First-principles data

beryllium-doped tetragonal ZrO2 (space group P42/nmc) with Be on 3.12% of its cation sites and compensating vacancies on 1.56% of its O sites, clamped to the polar phase's (001) plane at 0% biaxial strain, in its own lowest orientation, one quasi-random Zr31BeO63 cell by DFT (LDA) (remark: the same calculation in r2SCAN+rVV10 missed its lab check) → energy relative to the polar orthorhombic Pca2_1 film -9.9 meV per formula unit
MgCl2(10-14), ligand transfer Cl* + Htfac → tfac* + HCl (tfac = trifluoroacetylacetonate), which hands tfac to a top Mg atom (originally bonded to 5 Cl), 1.56 nm² cell by RPBE//r²SCAN+rVV10 (remark: not checked against measurements; includes a rearrangement after desorption) → reaction energy of the product desorption step -0.24 eV
Si(111), with one H on each top Si atom, etch step (*Si)3SiH + Br(g) → (*Si)3Si• + HBr(g) (Br• taking H), 1.15 nm² cell by HSE06-D3(BJ)//r²SCAN+rVV10 with a CCSD(T) cluster correction (remark: not checked against measurements; the product is barely a minimum) → energy required to desorb the volatile reaction product 0.12 eV
Q³ α-cristobalite SiO2(101) surface (4.9 SiOH nm⁻²), band of the O-H stretch of weakly hydrogen-bonded OH bonded to Mg and Si (one mode per cell) at the reacting site after the step Mg-O-H* + HfCl4 → Mg-O-HfCl3* + HCl (earlier: MgCp2 binds at O-H and loses Cp as CpH, then H2O replaces the grafted group's Cp with OH, releasing CpH), 1.6 nm² cell by DFT-PBEsol (remark: not checked against measurements; the product may have lower forms; rough, from few k-points) → total in-plane IR intensity per cell (both components added) 250 km/mol
hexagonal GaN, Mn_Ga defect, charge +1, spin 3/2, about Cs symmetry, nucleus: Ga with 4 N at 1.93 to 2.00 Å, 3.16 Å from the atom with the most spin, mean of 2 alike by PBEsol on HSE06 geometries → e²qQ/h for ⁶⁹Ga 15.8 MHz, site spin magnetisation (Voronoi-cell integration) 0.007 electrons
H_i in a-Ga-Zn-O (Ga:Zn = 1:2), 156-atom sample no. 6, Fermi level at the conduction band minimum, against ½H2 by DFT-HSE06 (remark: a learned potential made the glass; the activation energy is too high, to judge by measurements) → formation energy of the most stable site plus percolation barrier for migration, charge +1 0.64 eV
bare GeO2 rutile (110), etch step CF4(g) → CF3 (on 1 O) + F (on 1 Ge) (CF4 breaking its C-F bond), 1.07 nm² cell by r²SCAN+rVV10 (remark: sensitive to the slab's thickness; charges from the smooth valence density) → AIM atomic charge of the reacting Ge at the TS geometry 2.60 e, AIM atomic charge of the reacting O at the TS geometry -1.22 e, AIM atomic charge of the reacting C at the TS geometry 2.60 e, AIM atomic charge of the reacting F at the TS geometry -0.72 e
bare anatase TiO2(101), intact adsorbed EtSH, coverage 0.86 per nm² by r²SCAN on r²SCAN+rVV10 geometries → vacuum level (VL) shift due to the adsorbate, referenced to the adsorbate-free surface -0.60 eV
BeTe (No. 216), in shear on (111) along [11-2], other stresses relaxed by DFT-r2SCAN (remark: not checked against measurements; another distortion may set in much earlier; the crystal gives way abruptly) → engineering shear strain at peak shear stress 45.5 %
Ni adatom on Pt(100) by r²SCAN+rVV10 (remark: this method missed its lab check on barriers) → lowest hopping diffusion barrier 0.973 eV, energy barrier for the exchange mechanism with a surface atom 0.666 eV
amorphous In-Ga oxide (In:Ga = 1:1), O atom (bonded to 2 In and 2 Ga; 2.78 Å from the defect) at interstitial H (charge -1; as H on metal; nearest metals Ga at 1.7 Å, In at 1.9 Å, Ga at 2.9 Å, Ga at 3.0 Å and In at 3.5 Å) by DFT-r2SCAN (remark: such values missed their lab check; a learned potential made the glass; usually not the lowest form at this charge) → ¹⁷O quadrupole coupling C_Q (eQV_zz/h) -2.63 MHz, quadrupole asymmetry parameter η 0.53
Zn2SnO4 (P4122) with Hf on 12.5% of the Sn sites (1.5×10²¹ cm⁻³), periodic array of neutral dopants, at the undoped r2SCAN lattice, no spin-orbit coupling by TASK on r²SCAN geometries (remark: not checked against measurements) → conduction band velocity renormalization v/v_undoped at the nominal Fermi level for one electron per dopant (corrected for Brillouin-zone folding) 1, Bloch spectral weight of the unfolded CB where EF would lie if each dopant donated one electron 95 %, Hf character of the conduction band at the Fermi level corresponding to one electron per dopant 0.7 %, CB weight on replaced host atom (undoped, at EF for n = N_dopant) 3.1 %
hydroxylated monoclinic HfO2(001), with 7.6 bridging OH per nm², reaction O-H* + O-TiCl3* → (O)2TiCl2* + HCl (later ligand exchange; following O-H* + TiCl4 → O-TiCl3* + HCl; the grafted Ti is bonded to two O and one OH of the surface), 1.06 nm² cell by r²SCAN+rVV10 (remark: not checked against measurements) → energy of reaction including desorption of the gaseous product 2.18 eV, E_rxn to the separated products, at the best site found 0.92 eV
MeOH adsorbed on AlN(0001), with OH on three in four of the top Al atoms and H2O on the rest, coverage 1.00 per nm², intact by r²SCAN+rVV10 (remark: the slab has an unscreened polarization field; the surface is metastable, as it has a lower form) → deformation energy of the surface 0.57 eV, adsorbate distortion energy 0.09 eV, adsorbate-surface interaction energy E_int at the adsorbed geometry -1.46 eV, non-local dispersion part of the adsorption energy -0.15 eV, ΔE_ZPE on adsorption 0.06 eV, highest normal-mode wavenumber of the adsorbate in the harmonic approximation 3108 cm⁻¹
R3m InGaZnO4 with Zr substituted for 4% of the In atoms (4.9×10²⁰ cm⁻³), crystal with Ga and Zn in separate layers, periodic array of neutral dopants, at the undoped r2SCAN lattice, no spin-orbit coupling by DFT-r2SCAN (remark: not checked against measurements) → εF − εc for rigid undoped-host bands at matched electron concentration 0.788 eV, Fermi-level density of states N(EF) for the same number of electrons in rigid host bands 1.1e+21 per eV per cm³
AlF3, recoiling Al atom, α-AlF3 structure, bonded to 6 F, 176-atom cell at 0 K, kicked along [1 -0.14 -0.86 -0.18], 22° from pointing at a bonded neighbour, on a line that passes 0.5 Å from the F atom 4.1 Å ahead, one trajectory after a recoil of 56.3 eV by PBEsol on r²SCAN geometries (remark: not checked against measurements) → maximum potential energy along the trajectory relative to the perfect crystal 34.69 eV
Ta(CH3O)4N* → Ta(CH3O)4* + N* on ε-TaN(10-11) (N-terminated) by optB88-vdW//rev-vdW-DF2 (remark: the same calculation in rev-vdW-DF2 missed its lab check; the saddle has no imaginary mode on a rigid slab; the barrier may be too low, as DFT didn't follow the whole path) → ETS − EIS, with the adsorbed reactant as initial state 0.69 eV
ZnSnO3 in the amorphous state, reaction Sn-O + H2 → Sn-H + H-O of one molecule with one Sn-O bond, at one 1.96 Å bond picked for a low transition state, with the attacked Sn bonded to 5 O, and the leaving O to 2 Zn and 1 Sn at angles of 104° and 124° to the bond by r²SCAN+rVV10 (remark: a learned potential made the glass; reducing the cations instead may be far more favourable; the attacked bond doesn't fully break; the energy may include a settling of the glass) → reaction-energy zero-point correction ΔZPE (free gas and pristine glass as reference) 0.22 eV
bare (111)-oriented Ir, band of the rock of CH2 bonded to two Ir (mixed with the in-plane vibration of H bonded to three Ir; one mode per cell) at the reacting site after the step Me* → CH2* + H* (earlier: Me is adsorbed alone), 1.0 nm² cell by r²SCAN+rVV10 (remark: not checked against measurements; other bonds also changed, which the equation doesn't show; the product may have lower forms) → IR intensity per cell with the field normal to the surface 0.0 km/mol
wurtzite-phase CdSe (P6_3mc) with an In concentration of 4.9×10²⁰ cm⁻³ (2.78% of the Cd sites), periodic array of neutral dopants, at the undoped r2SCAN+rVV10 lattice, no spin-orbit coupling by TASK on r²SCAN geometries (remark: the same calculation in HSE06 missed its lab check) → m*_opt ∥ c (undoped host, rigid bands, same n) 0.311 m_e, optical effective mass normal to c of the undoped host at the same electron density in the rigid-band approximation 0.357 m_e
a-GaZnO (Ga:Zn = 5:1), Ga atom (bonded to 4 O at 1.81 to 1.92 Å), defect-free, quenched sample 3 by DFT-r2SCAN (remark: such values missed their lab check; a learned potential made the glass) → ⁷¹Ga quadrupole coupling constant (C_Q) 20.1 MHz, quadrupole asymmetry parameter η 0.52
reaction NiCpN* → Ni(Cp)* + N* on Al-terminated NiAl(100) by r²SCAN+rVV10//rev-vdW-DF2 (remark: the same calculation in rev-vdW-DF2 missed its lab check) → ETS − EIS, with the adsorbed reactant as initial state 0.48 eV
4H-CSi, Si_C–C_Si pair, 4H polytype, charge +1, spin 1/2, on the hexagonal site of C and the quasi-cubic site of Si, about Cs symmetry, nucleus: Si with 3 C at 1.86 to 1.87 Å and 1 Si at 2.21 Å, 2.21 Å from the atom with the most spin by DD-PBE0 on HSE06 geometries (remark: the isotropic part lacks core polarization) → ²⁹Si isotropic hyperfine coupling constant 9.30 MHz, silicon-29 dipolar hyperfine coupling constant (A∥ − A_iso)/2 0.49 MHz
a-InGaO (In:Ga = 1:5), O atom (neighbours Ga at 1.87 Å (which has 4 O), Ga at 1.88 Å (4 O), Ga at 1.97 Å (4 O); 1.99 Å from the defect) at an O vacancy (charge +2; the missing O was bonded to 1 In and 2 Ga; nearest metals Ga at 2.1 Å, Ga at 2.3 Å, In at 2.4 Å, Ga at 3.1 Å and Ga at 3.2 Å) by DFT-r2SCAN (remark: not checked against measurements; a learned potential made the glass; includes a lasting rearrangement of the glass; without the cell's charged background, about 0.2 eV higher per unit of positive charge; with the core hole its sign may differ) → initial-state O 1s core-level binding energy shift relative to the O average in the defect-free film 0.58 eV, initial-state O 1s core-level binding energy shift relative to the same atom in the defect-free structure 1.04 eV
monoclinic ZrO2 (P21/c), Nb on Zr's site next to interstitial F, charge +1, spin 1/2, about C1 symmetry, nucleus: Zr with 7 O at 2.05 to 2.28 Å, 4.27 Å from the atom with the most spin by r²SCAN on HSE06 geometries (remark: a lower, rearranged state exists; the isotropic part is numerically unsure by about 3 MHz; the isotropic part lacks core polarization; in a test radical the isotropic part was over 25% off the all-electron value) → ⁹¹Zr Fermi contact term A_iso -9.20 MHz
lone Ni atom adsorbed on Cu(100) with both in-plane lattice constants expanded by 3% by transition-state theory on r²SCAN+rVV10 (remark: not checked against measurements; the prefactor is assumed, and may be tenfold off) → surface exchange rate per path for the adatom at 25 °C 13000 s⁻¹, surface exchange rate per path for the adatom at 100 °C 680000 s⁻¹, surface exchange rate per path for the adatom at 250 °C 6.1e+07 s⁻¹, surface exchange rate per path for the adatom at 400 °C 7.4e+08 s⁻¹
clean Pd(111) surface after uptake of 15.3 Br atoms/nm², removal of one surface atom as Pd(g), 0.79 nm² cell by rev-vdW-DF2//r²SCAN+rVV10 (remark: not checked against measurements; a rebuilt layer, which a real surface needn't reach; an upper bound; its electronic state is in doubt; r2SCAN+rVV10's magnetism here may be an artefact) → removal energy at the easiest site found, with any ligands taken from the surface 4.05 eV
OH⁻-mediated Ta–O bond scission in the Ta2O5 model cluster TaO(OH)2-OTaO(OH)2 in water, 6 further explicit waters, etchant at 1 mol/L, hydrolysis by r²SCAN-D4/SMD//B3LYP-D4 (remark: this method missed its lab check; the change with temperature is unreliable; the metal has fewer neighbors than in many solids, so may react far more easily than its film; the metal may hold too few waters; ωB97M-V's barriers on metals are below measured ones; forms with a further bridge, which can be much lower, were left out) → log10(k_Eyring/s⁻¹) per bond at 80 °C with 1 mol/L etchant 4.0
reaction AlH3(N(CH3)3)* → AlH3* + N(CH3)3* on Al-terminated RuAl(100) precovered with 2.5 acac per nm², 1.61 nm² cell, acac: acetylacetonate by RPBE//rev-vdW-DF2 (remark: the barrier may be too high, as the path starts above the reactants' lowest state) → energy of the activated complex relative to the reactant in the gas phase 0.83 eV
Al2Sc (Fd-3m), free-standing 1.16 nm thick (110) film, 9 atomic layers, both faces Al-terminated by RPBE on rescaled r²SCAN geometries (remark: this method missed its lab check on elements' work functions) → WF 4.26 eV
amorphous In-Zn oxide (In:Zn = 5:1), O atom (bonded to 3 In; 2.96 Å from the defect) at interstitial H (charge -1; as H on metal; nearest metals In at 1.8 Å, In at 2.1 Å, In at 2.8 Å, In at 3.1 Å and In at 3.2 Å) by LAK on r²SCAN geometries (remark: such values missed their lab check; a learned potential made the glass; usually not the lowest form at this charge) → ¹⁷O quadrupole coupling C_Q (eQV_zz/h) 4.74 MHz
ZrO2 in the polar orthorhombic Pca2_1 structure with N substituted on 1.56% and H on 1.56% of the anion sites, stress-free, Zr32O62NH cell by DFT-PBEsol (remark: not checked against measurements) → cell parameter a 5.252 Å, b-axis lattice constant 5.051 Å, lattice constant c 5.077 Å